The (112̄0) surface of Ta₄GaAlC₂ (space group P6̄m2) (6.2 Å film) was studied in DFT (r2SCAN), where its surface energy equals 2.8 J m⁻².